Calculated properties

PBEsol gives a (0 0 1) slab of Hf2Ni2Ti [Immm, orthorhombic] (12.6 Å thick film) a DOS near EF (about ±0.2 eV) of 1.283 states/eV per atom.
r2SCAN gives a two-dimensional (2D) nanosheet of F2OPt [Pca2_1, orthorhombic] (number of layers: 2) a calculated electronic band gap of 1.05 eV.
r2SCAN predicts that CHfNZr [P3m1, trigonal] has a unit cell dimension a of 3.214 angstrom and a c lattice constant of 11.02 angstrom.
r2SCAN predicts that Ti2Ru3Al [P4/mmm] has a volume of 14.1 Å^3/atom.
N12-SX predicts that the (0001) surface of Ba3IrC3N3 [P63/m] (11.4 Å film) (remark: doubtful: it includes the strain energy of another functional's geometry) has a surface energy of 0.54 J/m2.
OFR2 gives F substituting for O (4-fold site) in LiO2 [P21/c] (1 in 32) a highest spin moment of any atom of 0.466 μB.
HSE06 gives Al2GaIn2Pt [P-4m2, tetragonal] a volume of 20.5 Å^3/atom.
rVV10 gives a sheet of V3CrSe8 [R-3m] (2 layers) a total magnetic moment per atom of 0.12 μB/atom.
BEEF-vdW gives V_Cu^{0} (next to 8 Cu and 2 W) in Cu4W [Pm, monoclinic] (30-atom host supercell, Cu-rich regime) (remark: doubtful: it includes the strain energy of another functional's geometry) a defect formation energy of -0.27 eV.
BEEF-vdW gives Hf_i^{0} in CuGeHfSi [P4/nmm, tetragonal] (32-atom simulation cell) a DOS near EF (about ±0.4 eV) of 0.269 states/eV per atom.
PBEsol predicts that Hf4Ni4Al2SbAs [I-4] has a mh* (harmonic average over directions) of 0.569 m_e, a G_VRH of 83.22 GPa, an E_VRH of 209.2 GPa, a maximum zone-centre phonon frequency ω_max of the modelled cell of 331.2 cm⁻¹, a mixing energy relative to Hf2Ni2AlSb and Hf2Ni2AlAs in the I-42d structure of 7.716 meV atom⁻¹ and a VRH Poisson's ratio of 0.257.
r2SCAN gives Sr3NiAu [C2/m] a unit cell dimension a of 18.19 angstrom, a b-axis lattice constant of 4.139 angstrom, a c lattice constant of 9.410 angstrom, a calculated density of 4.942 g/cm^3, a mean nearest-neighbour distance of 2.888 angstrom and a β (conventional cell) of 100.3 deg.
r2SCAN+rVV10 gives the (10-10) surface of Sc3FeGa3Sn2 [P-62m] (18.0 Å film) a work function Φ of 3.86 eV.
PBEsol gives As_Ge (next to 2 Ge, 4 Hf and 3 Zr) in Ge2HfZr [Pmc2_1, orthorhombic] (1 out of 16) an energy of substitution of 0.01 eV.
r2SCAN gives Lu2Ge2O7 [C2/m] a bulk elastic modulus of 137 GPa.
r2SCAN+rVV10 predicts that Br2CoCrTe2 [P-1, triclinic] has a total magnetic moment per atom of 0.50 μB/atom.